Simulation summary

Q: What does r2SCAN give for Zr₆Si₂O₁₅F (space group P1) (dopants close together)?
A: The closest separation of the F atom pair is 2.327 Å.

Task: estimate the r2SCAN result for Bi₂Sr₄Rb₂O₉F (space group P1) (dopants close together).
Answer: closest separation of the F atom pair 3.169 Å

Task: estimate the PBEsol result for Rb₂I₂Cl₁₁F (space group P1) (intermediate defect pair).
Answer: closest separation of the F atom pair 4.341 Å